Within r2SCAN-L, Li incorporated on the Pd sublattice (LiPd) in CoFeP2Pd2 (P-4m2, No. 115) (1 in 8) (remark: doubtful: it includes the strain energy of another functional's geometry) is found to have a ΔE_sub of -0.63 eV.
Within MS-PBEl, BrCaEuP (P2/m, No. 10) is found to have a magnetic moment per atom of 1.75 μB per atom.
Ag incorporated on the Zn sublattice (AgZn) (site 3 of 3) in SnTi2Zn5 (Pbam, No. 55) (1 in 20) was studied in GAM (remark: doubtful: it includes the strain energy of another functional's geometry), where its ΔE_sub equals 0.66 eV.
Within r2SCAN meta-GGA, CsKMgPb (P21/m, No. 11) is found to have an a-axis lattice constant of 7.135 Å, a b lattice parameter of 6.664 Å and a unit-cell parameter c of 7.759 Å.
Within DFT-LDA, the (001) surface of Rh2Ta (I41/amd, No. 141) (17.9 Å film) (remark: doubtful: it includes the strain energy of another functional's geometry) is found to have a specific surface energy of 3.03 J/m2.
Within r2SCAN meta-GGA, neutral antisite Au on the Nb sublattice (AuNb) in Au2Nb (I4/mmm, No. 139) (27-atom cell, Nb-rich) is found to have an E_form of 1.27 eV.
Within HSE06 hybrid DFT, Ga5Ru2Sr (C2/m, No. 12) is found to have a calculated VBM–CBM gap of 0.00 eV.
A film with its surfaces parallel to the (110) planes of NbTi (about 10 Å thick, with Al for the outermost Nb) was studied in HSE06 hybrid DFT, where its near-Fermi-level density of states (DOS, window half-width ≈ 0.2 eV) equals 0.795 states/eV per atom.
The (100) surface of FrGaSSe (P-1, No. 2) (11.1 Å film) was studied in r2SCAN meta-GGA, where its conduction band minimum below the vacuum level equals 2.56 eV.
VAu3 (P4/nmm) was studied in r2SCAN+SOC, where its near-Fermi-level density of states (DOS, window half-width ≈ 0.2 eV) equals 0.672 states/eV per atom.
MoNi2 (I4/mmm, No. 139) was studied in DFT (PBEsol), where its K0 equals 247 GPa.
Within r2SCAN meta-GGA, the neutral Al vacancy (VAl) in Al2CuSe4 (P-42m, No. 111) (28-atom cell, from the pure elements) is found to have an E_form of 3.76 eV.
Within HSE06 hybrid DFT, CuGa3In (P21/m, No. 11) (remark: doubtful: it includes the strain energy of another functional's geometry) is found to have a heat of formation of 0.00 eV/atom.
Ir2MgNb2 (P4/mbm, No. 127) was studied in r2SCAN meta-GGA, where its average volume per atom equals 17.3 Å3/atom.
Within optB88-vdW, Al2NTi6 (P-3m1, No. 164) is found to have a near-Fermi-level density of states (DOS, window half-width ≈ 0.4 eV) of 1.010 states/eV per atom.
Within DFT (PBEsol), neutral antisite Sc on the Ga sublattice (ScGa) in Ga2Sc5Sn (Fmmm, No. 69) (32-atom cell) is found to have a near-Fermi-level density of states (DOS, window half-width ≈ 0.4 eV) of 1.158 states/eV per atom.
Within r2SCAN meta-GGA, a neutral O interstitial in Au3Ag7Sn (P3m1) (33-atom cell) (remark: doubtful: a reported test of magnetic order or of stability may not show what is said of it) is found to have a displacement d_max of the most displaced host atom of 2.676 Å.
Li2Se2SiTe (Cmc21, No. 36) was studied in AK13, where its direction-averaged hole mass mh (harmonic mean) equals 0.754 m_e.
Within r2SCAN meta-GGA, the neutral Te vacancy (VTe) (next to 3 Cd and 3 Pb) in CdPb2Te3 (P-3m1, No. 164) (24-atom cell) is found to have a calculated largest eigenvalue gap in the neighborhood of the Fermi level of 0.524 eV.
The (100) surface of SiWZr (Pnma, No. 62) (10.4 Å film) was studied in HSE06 hybrid DFT, where its near-Fermi-level density of states (DOS, window half-width ≈ 0.2 eV) equals 0.354 states/eV per atom.
Sb substituting for As (site 4 of 4) in GaAl4PAs4 (P1) (1 in 12) was studied in BEEF-vdW (remark: doubtful: it includes the strain energy of another functional's geometry), where its ΔE_sub equals 0.91 eV.
A film with its surfaces parallel to the (100) planes of Al4MgY (about 9 Å thick ({11-20} on the underlying hexagonal axes), with Cd for the outermost Mg) was studied in HSEsol, where its near-Fermi-level density of states (DOS, window half-width ≈ 0.2 eV) equals 0.367 states/eV per atom.
Within r2SCAN meta-GGA, the (11-20) surface of Al4Ge2NiY (R-3m, No. 166) (4.1 Å film) is found to have a work function φ of 4.02 eV.
A film with its surfaces parallel to the (001) planes of Ca2CdO3 (about 10 Å thick ({110} on the underlying cubic axes), with Sr for the outermost Ca) was studied in PBEsol+D4, where its calculated VBM–CBM gap equals 1.30 eV.
Within r2SCAN meta-GGA, Ni incorporated on the Si sublattice (NiSi) in HfSiW (Pnma, No. 62) (1 in 8) is found to have a ΔE_sub of 1.34 eV.
Within revTPSS, C incorporated on the O sublattice (CO) in Ag5O6Pb2 (P-31m, No. 162) (1 in 12) is found to have a near-Fermi-level density of states (DOS, window half-width ≈ 0.4 eV) of 0.197 states/eV per atom.
Al2Cu5Ga (I4/mmm, No. 139) was studied in HSE06 hybrid DFT (remark: doubtful: it includes the strain energy of another functional's geometry), where its heat of formation equals -0.18 eV/atom.
CsRbPdSe2 (Imm2) was studied in r2SCAN meta-GGA, where its a-axis lattice constant equals 3.836 Å, its b lattice parameter equals 7.809 Å, its unit-cell parameter c equals 10.45 Å, its volumetric mass density equals 5.123 g cm⁻³, its mean nearest-neighbor separation equals 2.937 Å and its minimum interatomic distance equals 2.511 Å.
The (001) surface of CuInSe3Sr (P21/m, No. 11) (17.0 Å film) was studied in r2SCAN meta-GGA, where its ionisation energy equals 4.92 eV.
Cd2HgS3 (P1) was studied in HISS, where its calculated largest eigenvalue gap in the neighborhood of the Fermi level equals 1.940 eV and its calculated E_LUMO − E_HOMO equals 1.940 eV.
Br6CdCsSc (P312, No. 149) was studied in HISS, where its calculated largest eigenvalue gap in the neighborhood of the Fermi level equals 4.878 eV and its calculated E_LUMO − E_HOMO equals 4.878 eV.
Within HSE06 hybrid DFT, the (10-10) surface of BiSc2Se (R-3m, No. 166) (4.6 Å film) is found to have a calculated VBM–CBM gap of 0.00 eV.